First-principles data

polar orthorhombic (Pca21) Hf0.5Zr0.5O2 with Ti on 18.8% of the cation sites, stress-free, one quasi-random Hf13Zr13Ti6O64 cell / HSE06 (remark: not checked against measurements; uncertain, as one strain is very soft) / Hill bulk modulus 100 GPa / Hill shear modulus 70 GPa
polar Pca2₁ phase of Hf₀.₅Zr₀.₅O₂ with 12.5 cat.% La and compensating vacancies on 3.12% of O sites, cell and ions relaxed to zero stress, single Hf₁₄Zr₁₄La₄O₆₂ SQS cell / r²SCAN+rVV10 (remark: not checked against measurements) / Hill bulk modulus 198 GPa / Hill shear modulus 79 GPa
ZrO₂:Y,Ti (P21/c monoclinic), Y on 6.25% and Ti on 3.12% of cation sites, compensating vacancies on 1.56% of O sites, cell and ions relaxed to zero stress, single Zr₂₉Y₂TiO₆₃ SQS cell / r²SCAN+rVV10 (remark: not checked against measurements) / Hill bulk modulus 173 GPa / Hill shear modulus 88 GPa
Mg,Ta-codoped polar orthorhombic ZrO₂ (Pca2₁) with 3.12% Mg and 6.25% Ta on the cation sites, cell and ions relaxed to zero stress, single Zr₂₉Ta₂MgO₆₄ SQS cell / r2SCAN (remark: not checked against measurements) / Hill bulk modulus 197 GPa / Hill shear modulus 104 GPa
La–Al co-doped polar o-phase Hf₀.₅Zr₀.₅O₂ (Pca2_1) with La on 6.25% and Al on 6.25% of cation sites, compensated by vacancies on 3.12% of O sites, cell and ions relaxed to zero stress, single Hf₁₄Zr₁₄La₂Al₂O₆₂ SQS cell / r²SCAN+rVV10 (remark: not checked against measurements; the polar phase is strongly distorted) / Hill bulk modulus 192 GPa / Hill shear modulus 75 GPa
polar Pca2₁ phase of Hf₀.₅Zr₀.₅O₂ with 12.5 cat.% Tb and compensating vacancies on 3.12% of O sites, cell and ions relaxed to zero stress, single Hf₁₄Zr₁₄Tb₄O₆₂ SQS cell / r2SCAN (remark: not checked against measurements) / Hill bulk modulus 200 GPa / Hill shear modulus 88 GPa
polar Pca2₁ phase of Hf₀.₅Zr₀.₅O₂ with 9.38 cat.% Zn and compensating vacancies on 4.69% of O sites, cell and ions relaxed to zero stress, single Zr₁₅Hf₁₄Zn₃O₆₁ SQS cell / r2SCAN (remark: not checked against measurements) / Hill bulk modulus 191 GPa / Hill shear modulus 85 GPa
Lu,Nb-codoped polar orthorhombic HfO₂ (Pca2₁) with 12.5% Lu and 12.5% Nb on the cation sites, cell and ions relaxed to zero stress, single Hf₂₄Lu₄Nb₄O₆₄ SQS cell / r2SCAN (remark: not checked against measurements) / Hill bulk modulus 199 GPa / Hill shear modulus 109 GPa
Al–Ti co-doped polar o-phase ZrO₂ (Pca2_1) with Al on 12.5% and Ti on 6.25% of cation sites, compensated by vacancies on 3.12% of O sites, cell and ions relaxed to zero stress, single Zr₂₆Al₄Ti₂O₆₂ SQS cell / r2SCAN (remark: not checked against measurements; uncertain, as one strain is very soft) / Hill bulk modulus 153 GPa / Hill shear modulus 71 GPa
polar orthorhombic (Pca21) ZrO2 with K on 6.25% of the cation sites and compensating vacancies on 4.69% of the O sites, stress-free, one quasi-random Zr30K2O61 cell / HSE06 (remark: not checked against measurements; a more distorted form of the stress-free polar phase is lower) / Hill bulk modulus 181 GPa / Hill shear modulus 90 GPa
Sc,Ta-codoped polar orthorhombic ZrO₂ (Pca2₁) with 12.5% Sc and 12.5% Ta on the cation sites, cell and ions relaxed to zero stress, single Zr₂₄Sc₄Ta₄O₆₄ SQS cell / r2SCAN (remark: not checked against measurements) / Hill bulk modulus 192 GPa / Hill shear modulus 104 GPa
ZrO₂:La,Gd (P21/c monoclinic), La on 6.25% and Gd on 6.25% of cation sites, compensating vacancies on 3.12% of O sites, cell and ions relaxed to zero stress, single Zr₂₈La₂Gd₂O₆₂ SQS cell / r²SCAN+rVV10 (remark: not checked against measurements) / Hill bulk modulus 160 GPa / Hill shear modulus 81 GPa
Sn-doped, O-deficient polar orthorhombic Pca2_1 ZrO₂ with Sn on 3.12% of cation sites and uncompensated vacancies on 3.12% of O sites, cell and ions relaxed to zero stress, single Zr₃₁SnO₆₂ SQS cell / LDA (remark: not checked against measurements) / Hill bulk modulus 204 GPa / Hill shear modulus 101 GPa
polar orthorhombic (Pca21) ZrO2 with Mn on 3.12% of the cation sites and compensating vacancies on 1.56% of the O sites, stress-free, one quasi-random Zr31MnO63 cell / LDA (remark: not checked against measurements) / Hill bulk modulus 217 GPa / Hill shear modulus 102 GPa
polar orthorhombic (Pca21) Hf0.5Zr0.5O2 with Ce on 12.5% of the cation sites, stress-free, one quasi-random Hf14Zr14Ce4O64 cell / r²SCAN+rVV10 (remark: not checked against measurements) / Hill bulk modulus 215 GPa / Hill shear modulus 104 GPa
tetragonal (P42/nmc) Hf0.5Zr0.5O2 with S on 6.25% of the anion sites, stress-free, one quasi-random Hf16Zr16O60S4 cell / r²SCAN+rVV10 (remark: not checked against measurements; the tetragonal cell is distorted, and is tetragonal only on average) / Hill bulk modulus 181 GPa / Hill shear modulus 61 GPa
Pca2₁ Hf₀.₅Zr₀.₅O₂ with an uncompensated oxygen-vacancy concentration of 6.25% of the O sublattice, cell and ions relaxed to zero stress, single Hf₁₆Zr₁₆O₆₀ SQS cell / HSE06 (remark: not checked against measurements) / Hill bulk modulus 201 GPa / Hill shear modulus 108 GPa
zirconium-doped Pca2_1 HfO₂ (25% of cation sites) with the dopants filling neighbouring cation planes perpendicular to the polar c axis successively, Hf₂₄Zr₈O₆₄ cell at its equilibrium lattice parameters / r2SCAN (remark: not checked against measurements) / Hill bulk modulus 219 GPa / Hill shear modulus 116 GPa
Y/Nb co-substituted ZrO₂ (monoclinic, P21/c) with cation fractions of 6.25% and 6.25%, respectively, cell and ions relaxed to zero stress, single Zr₂₈Y₂Nb₂O₆₄ SQS cell / r²SCAN+rVV10 (remark: not checked against measurements) / Hill bulk modulus 160 GPa / Hill shear modulus 90 GPa
polar orthorhombic (Pca21) Hf0.5Zr0.5O2 with Ni on 9.38% of the cation sites and compensating vacancies on 4.69% of the O sites, stress-free, one quasi-random Zr15Hf14Ni3O61 cell / r2SCAN (remark: not checked against measurements) / Hill bulk modulus 192 GPa / Hill shear modulus 84 GPa
polar orthorhombic (Pca21) HfO2 with Lu on 6.25% of the cation sites and Nb on 6.25% of the cation sites, stress-free, one quasi-random Hf28Lu2Nb2O64 cell / PBEsol (remark: not checked against measurements) / Hill bulk modulus 214 GPa / Hill shear modulus 110 GPa
Sc- and F-doped o-ZrO₂ (Pca2₁), Sc on 6.25% of cation sites and F on 3.12% of anion sites, cell and ions relaxed to zero stress, single Zr₃₀Sc₂O₆₂F₂ SQS cell / r²SCAN+rVV10 (remark: not checked against measurements) / Hill bulk modulus 208 GPa / Hill shear modulus 107 GPa
In,Ta-codoped polar orthorhombic ZrO₂ (Pca2₁) with 12.5% In and 12.5% Ta on the cation sites, cell and ions relaxed to zero stress, single Zr₂₄In₄Ta₄O₆₄ SQS cell / r2SCAN (remark: not checked against measurements) / Hill bulk modulus 176 GPa / Hill shear modulus 97 GPa
Si-doped, O-deficient polar orthorhombic Pca2_1 ZrO₂ with Si on 6.25% of cation sites and uncompensated vacancies on 1.56% of O sites, cell and ions relaxed to zero stress, single Zr₃₀Si₂O₆₃ SQS cell / r²SCAN+rVV10 (remark: not checked against measurements) / Hill bulk modulus 195 GPa / Hill shear modulus 88 GPa
La–Ge co-doped polar o-phase ZrO₂ (Pca2_1) with La on 6.25% and Ge on 3.12% of cation sites, compensated by vacancies on 1.56% of O sites, cell and ions relaxed to zero stress, single Zr₂₉La₂GeO₆₃ SQS cell / LDA (remark: not checked against measurements; uncertain, as one strain is very soft) / Hill bulk modulus 212 GPa / Hill shear modulus 84 GPa
6.25 cat.% Al + 3.12 cat.% Ce co-doped tetragonal HfO₂ (P42/nmc) with compensating O vacancies on 1.56% of O sites, cell and ions relaxed to zero stress, single Hf₂₉Al₂CeO₆₃ SQS cell / r²SCAN+rVV10 (remark: not checked against measurements; the tetragonal cell is distorted, and is tetragonal only on average) / Hill bulk modulus 199 GPa / Hill shear modulus 69 GPa
polar orthorhombic (Pca21) HfO2 with Mn on 3.12% of the cation sites and compensating vacancies on 1.56% of the O sites, stress-free, one quasi-random Hf31MnO63 cell / PBEsol (remark: not checked against measurements) / Hill bulk modulus 212 GPa / Hill shear modulus 106 GPa
Lu,Ta-codoped polar orthorhombic HfO₂ (Pca2₁) with 3.12% Lu and 3.12% Ta on the cation sites, cell and ions relaxed to zero stress, single Hf₃₀LuTaO₆₄ SQS cell / HSE06 (remark: not checked against measurements) / Hill bulk modulus 217 GPa / Hill shear modulus 117 GPa
polar orthorhombic (Pca21) Hf0.5Zr0.5O2 with Ge on 6.25% of the cation sites and uncompensated vacancies on 3.12% of the O sites, stress-free, one quasi-random Hf15Zr15Ge2O62 cell / r2SCAN (remark: not checked against measurements) / Hill bulk modulus 176 GPa / Hill shear modulus 97 GPa
polar orthorhombic (Pca21) HfO2 with Er on 12.5% of the cation sites and compensating vacancies on 3.12% of the O sites, stress-free, one quasi-random Hf28Er4O62 cell / r²SCAN+rVV10 (remark: not checked against measurements) / Hill bulk modulus 214 GPa / Hill shear modulus 94 GPa
Gd,Nb-codoped polar orthorhombic HfO₂ (Pca2₁) with 12.5% Gd and 12.5% Nb on the cation sites, cell and ions relaxed to zero stress, single Hf₂₄Gd₄Nb₄O₆₄ SQS cell / r²SCAN+rVV10 (remark: not checked against measurements) / Hill bulk modulus 199 GPa / Hill shear modulus 106 GPa
Al–Si co-doped polar o-phase ZrO₂ (Pca2_1) with Al on 6.25% and Si on 3.12% of cation sites, compensated by vacancies on 1.56% of O sites, cell and ions relaxed to zero stress, single Zr₂₉Al₂SiO₆₃ SQS cell / r2SCAN (remark: not checked against measurements; the polar phase is strongly distorted) / Hill bulk modulus 188 GPa / Hill shear modulus 73 GPa